Simulation summary

ZnMoF6 (R-3) by HSE12s -> maximum local spin moment 1.323 μB
stannite Cu₂CdSnS₄ (I-42m, no. 121), point defect Pt_Cd, 1/4 substitution by DFT-HSE06 -> maximum local spin moment 0.767 μB
Al5 Ga1 In1 P7 (R3m, no. 160), neutral point defect V_P (site 4 of 7), 42-atom host supercell by EV93 -> maximum local spin moment 0.064 μB
Ca2 O4 Sn1 (Pbam, no. 55), point defect Nb_Sn, 1/4 substitution by DFT-PBEsol (remark: doubtful: differences from other cells or methods may come from unequal k-meshes, smearings or other settings) -> maximum local spin moment 0.181 μB
O8 Ta2 Zn3 (C2/c, no. 15), point defect Sc_Zn (site 2 of 2), 1/6 substitution by HISS (remark: doubtful: the result may have an error that comes from the set-up or the analysis) -> maximum local spin moment 0.422 μB
BaSn2F5I (Pmma), O substituting for F (site 3 of 3), 1 in 20 by DFT-r2SCAN -> maximum local spin moment 0.118 μB
F6 Mn2 Sr1 (P-31m, no. 162), (10-11) facet, 10.5 Å thick layer by r²SCAN+rVV10 (remark: doubtful: the result may have an error that comes from the set-up or the analysis) -> maximum local spin moment 4.421 μB
F6 Ru1 Tl1 (R-3, no. 148) by MS0 -> maximum local spin moment 2.154 μB
ordered Ba₀.₅Sr₀.₅AgTeF (P4mm, no. 99), point defect Bi_Te (site 2 of 2), 1/8 substitution by Hartree-Fock -> maximum local spin moment 0.414 μB
Al2 B2 Mn3 (Cmmm, no. 65), (100) facet, 5.7 Å thick layer by DFT-PBEsol (remark: doubtful: the cells may differ in a second way, such as a distortion that only some of them made, so their differences needn't come from the stated change) -> maximum local spin moment 3.352 μB
Au3 Bi4 Gd3 (I-43d, no. 220) by DFT-PBEsol -> maximum local spin moment 6.955 μB
Fe1 Nb2 O6 (C2/m, no. 12), (001) facet, 6.0 Å thick layer by LDA+U -> maximum local spin moment 3.672 μB
Cu1 F6 K2 Ni1 (I4/mmm, no. 139) by vdW-DF -> maximum local spin moment 1.380 μB
Ir2 La1 O14 Y5 (C2/m, no. 12) by DFT-HSE06 -> maximum local spin moment 1.112 μB
CrAl8 (I4/mmm), (001) surface, 3.9 Å film by r²SCAN+rVV10 -> maximum local spin moment 3.787 μB
Fe2 Nb2 O7 (C2/m, no. 12), (010) facet, 12.1 Å thick layer by DFT-r2SCAN -> maximum local spin moment 3.577 μB
Ba2 La1 O6 Ta1 (R-3, no. 148), point defect Cd_La, 1/4 substitution by DFT-r2SCAN -> maximum local spin moment 0.079 μB
ScCu2O4 (C2/c) by HISS -> maximum local spin moment 0.737 μB
Na3SmBr6 (R-3) by HSE12s -> maximum local spin moment 5.021 μB
F4 Ni1 Sr1 (Cmc2₁, no. 36), (010) facet, 21.5 Å thick layer by HISS (remark: not the ground state) -> maximum local spin moment 1.816 μB
Fe2 O1 Te3 Zn2 (P222₁, no. 17) by DFT-HSE06 -> maximum local spin moment 3.276 μB
ordered K₀.₅Rb₀.₅UO₃ (Fm-3m, no. 225) by PBEsol+SOC (remark: doubtful: the moment doesn't fit the electron count, so bands are partly filled on this k-mesh) -> maximum local spin moment 0.819 μB, maximum absolute site-resolved orbital moment m_orb 0.986 μB
Br3 Ni1 Rb1 (P6₃/mmc, no. 194) by PBEsol+SOC (remark: not the ground state) -> maximum local spin moment 1.361 μB, maximum absolute site-resolved orbital moment m_orb 0.103 μB
Ag6 Rb6 Sb1 Se17 (C2, no. 5) by SOGGA11 -> maximum local spin moment 0.186 μB
Mn1 S6 Te2 (C2/m, no. 12) by HSEsol -> maximum local spin moment 3.422 μB
ordered KNaS₀.₅Se₀.₅ (P4mm, no. 99), point defect As_S, 1/4 substitution by DFT-r2SCAN (remark: doubtful: differences from other cells or methods may come from unequal k-meshes, smearings or other settings) -> maximum local spin moment 0.567 μB
Mo1 O4 Zr1 (I4₁/amd, no. 141), (110) facet, 8.8 Å thick layer by TM -> maximum local spin moment 1.706 μB
Li4MoO5 (P-1), Br substituting for O (site 2 of 5), 1 in 20 by optB86b-vdW (remark: doubtful: differences from other cells or methods may come from unequal k-meshes, smearings or other settings) -> maximum local spin moment 0.749 μB
Fe1 La1 O3 (Pnma, no. 62), point defect S_O (5-fold site), 1/24 substitution by DFT-HSE06 -> maximum local spin moment 4.110 μB
scheelite-type GdVO₄ by BEEF-vdW -> maximum local spin moment 6.760 μB
Cr1 I3 (R-3, no. 148), 2D form, number of layers: 1 by MVS -> maximum local spin moment 3.329 μB
CoNi3Cu4 (R3m), (11-20) surface, 3.7 Å film by DFT-r2SCAN -> maximum local spin moment 2.083 μB